Task: estimate the r2SCAN+rVV10 result for C16H14N4O2S (P-1, #2).
Answer: 2p orbital population per C atom (occupied states) 2.8, carbon 2p band centre (filled states only, valence band top at zero) -5.07 eV, 1s orbital population per H atom (occupied states) 0.7, hydrogen 1s band centre (filled states only, valence band top at zero) -5.70 eV, 2p orbital population per O atom (occupied states) 4.8 and oxygen 2p band centre (filled states only, valence band top at zero) -4.39 eV

Task: estimate the DFT (r2SCAN) result for GaLa3 (P2_1/m, #11).
Answer: R(450 nm) 65 %, R(550 nm) 66 %, R(633 nm) 66 % and R(650 nm) 66 %

Task: estimate the DFT (r2SCAN) result for AlPt2Sr2Li (Ibam, #72).
Answer: calculated band-gap energy (incl. SOC) 0.00 eV

Task: estimate the DFT (r2SCAN) result for AuCu4Sr2Sb3 (P-4m2, #115).
Answer: nearest-neighbour Cu–Sb distance 2.56 angstrom, nearest-neighbour Cu–Au distance 2.62 angstrom and nearest-neighbour Sr–Sb distance 3.42 angstrom